DFT results

r2SCAN gives YP7 [P21/c] a CB effective mass me* at 10° from the a* direction of 0.36 m_0, an electron effective mass at 10° from the c axis of 2.4 m_0 and a me* along b of 3.6 m_0.